Calculated properties

* CuIrMg₄ (I422), point defect Pb_Mg, 1 in 32: BLYP D(E) averaged from about 0.4 eV below to about 0.4 eV above EF 0.301 states/eV per atom
* triiron silicide (P6₃/mmc), (0001)-oriented surface, 4.1 Å film: v2-sregTM net magnetic moment μ 1.61 μB/atom
* ZnCu₂GeTe₄ (I4̄): B3LYP theoretical E_LUMO − E_HOMO 0.892 eV
* ordered Ge₀.₂₅Si₀.₇₅ (I4̄2d), (110)-oriented surface, 3.9 Å film, hydrogen-capped: LAK ionization potential 5.29 eV
* Ni₂PdWGe₂ (P4mm): OFR2 D(E) averaged from about 0.4 eV below to about 0.4 eV above EF 0.707 states/eV per atom
* ordered Sn₀.₂₅Ge₀.₇₅ (Cm): optB88-vdW D(E) averaged from about 0.4 eV below to about 0.4 eV above EF 0.078 states/eV per atom
* SnBe₂SiSb₃As (P1): GGA-PBEsol polycrystalline shear modulus in the Voigt-Reuss-Hill approximation 37.36 GPa, polycrystalline Young's modulus (Hill) 92.83 GPa, highest zone-center phonon frequency of the computed cell 533.1 cm^-1, energy relative to the composition-weighted average of Be₂SnSiAs₄ and Be₂SnSiSb₄ in their I4̄ forms 13.72 meV atom⁻¹, ν (Hill average) 0.242, longitudinal sound velocity vl (polycrystalline) 4.625 km s⁻¹
* VTiAs (P4/nmm), (100)-oriented surface, 8.9 Å film: MS0 (remark: doubtful: it includes the strain energy of another functional's geometry) surface energy γ 2.15 J m⁻²
* La3SnO2 (I4/mmm), neutral La vacancy (4-fold site), 30-atom cell, from the pure elements: PET-OMat-S (machine-learned potential) ΔEf -0.03 eV
* Si₃C (Cmcm), (001)-oriented surface, 6.6 Å film: HSE06 hybrid DFT E_vac − EF 4.89 eV
* SrPdSi3 (I4mm): HSE06 hybrid DFT (remark: doubtful: it includes the strain energy of another functional's geometry) formation energy -0.55 eV/atom
* Mg5Bi (P-62m), (10-10) surface, 9.6 Å film: HSE06 hybrid DFT theoretical bandgap energy 0.00 eV
* Mo₂W₃V₃ (Immm), (010)-oriented surface, 10.9 Å film: r2SCAN meta-GGA surface energy γ 3.16 J m⁻²
* Bi3Te2Se2 (C2/m), (110) surface, 8.3 Å film: HSE06 hybrid DFT theoretical min. direct gap 0.305 eV
* SrCaAg (C2/m), (110) surface, 4.0 Å film: HSE06 hybrid DFT D(E) averaged from about 0.2 eV below to about 0.2 eV above EF 0.759 states/eV per atom
* LaAg2SnGe (I4mm): GGA-PBEsol formation energy -0.49 eV/atom